{"compound": "LuCoH3", "space_group": "Cmcm", "method": "MACE-MPA-0 (machine-learned potential)", "formation energy [eV/atom]": -0.56}
{"compound": "CaY3", "space_group": "P6_3/mmc", "system": "Hf incorporated on the Ca sublattice, 1 out of 6", "method": "r²SCAN", "density of states within about 0.4 eV of the Fermi level [states/eV per atom]": 1.646}
{"compound": "Ba2PdZn3Ga4", "space_group": "P-4m2", "system": "neutral Ga vacancy defect (site 1 of 3), supercell size: 30 atoms, reference: pure elements", "method": "HSE", "remark": "doubtful: it includes the strain energy of another functional's geometry", "formation energy [eV]": 0.83}
{"compound": "orthorhombic antiperovskite Ba3SiO", "system": "(001)-oriented surface, slab thickness = 11.1 Å", "method": "GGA-PBEsol", "ionization potential [eV]": 1.80}
{"compound": "Zr2TaSe6", "space_group": "R-3", "system": "sheet, 2 layers", "method": "HSE06+D3(BJ)", "computed band gap [eV]": 0.00}
{"compound": "zinc-blende GaN", "space_group": "F-43m", "system": "Mn incorporated on the Ga sublattice, 1 out of 16", "method": "GGA-PBEsol", "substitution energy [eV]": 1.99}
{"compound": "fergusonite LaNbO4", "system": "S incorporated on the O sublattice (site 2 of 2), 1 out of 16", "method": "BEEF-vdW", "remark": "doubtful: it includes the strain energy of another functional's geometry", "substitution energy [eV]": 3.55}
{"compound": "Cs2NbCl4Br2", "space_group": "I4/mmm", "method": "GGA-PBEsol", "bulk modulus [GPa]": 12}
{"compound": "YScSb2", "system": "(001) thin film, ~8 Å thick ({110} of the parent cubic lattice), outermost Sb replaced by As", "method": "HSEsol", "ionization potential [eV]": 3.93}
{"compound": "Mg4Ag3Ga", "space_group": "P4/mmm", "system": "Zn incorporated on the Ag sublattice (site 2 of 2), 1 out of 12", "method": "r²SCAN", "mean distance from the doped site to its 8 nearest neighbours [Å]": 2.851, "change in volume per atom [%]": -0.514}
{"compound": "Hg3Zn2Te5", "space_group": "F222", "system": "Cu substituting for Zn, 1 in 6", "method": "r²SCAN", "lattice constant a [Å]": 6.332, "lattice constant b [Å]": 6.334, "lattice constant c [Å]": 32.12, "mean distance from the doped site to its 4 nearest neighbours [Å]": 2.584, "change in volume per atom [%]": -1.052}
{"compound": "Sr2Cu3O5", "space_group": "Cmmm", "system": "Br substituting for O (site 1 of 3), 20% Br", "method": "r²SCAN", "density of states within about 0.4 eV of the Fermi level [states/eV per atom]": 0.162}
{"compound": "VNiGa", "space_group": "P6_3/mmc", "method": "HISS", "density of states within about 0.4 eV of the Fermi level [states/eV per atom]": 0.487}
{"compound": "ordered Sr0.5Ca0.5Ni2F6", "space_group": "C2/m", "method": "r²SCAN", "onset of strong absorption (10 per μm) [eV]": 6.316, "reflectance at 589 nm [%]": 4.268, "refractive index at 589 nm": 1.521, "extinction coefficient at 589 nm": 0.000, "refractive index at 193 nm": 1.888, "extinction coefficient at 193 nm": 0.210}
{"compound": "ScMo2In4", "space_group": "I4/mmm", "method": "GGA-PBEsol", "formation energy [eV/atom]": 0.04}
{"compound": "CaV2O5", "space_group": "Cmcm", "method": "GGA-PBEsol", "formation energy [eV/atom]": -2.60}